Simulation summary

Co1 Fe1(100) surface (Cmmm, orthorhombic), 5.6 Å film | PBEsol | electron work function 4.20 eV
Se2 Zr1 (P-3m1, trigonal), P_Se, under +0.75% of biaxial strain in the (0001) plane, 1 in 18 | PBE+D3(BJ) | lattice constant a 3.768 Å | c 5.962 Å | ⟨d_NN⟩ (dopant site, 3-fold coordination) 2.546 Å | relative change in mean atomic volume -1.010 %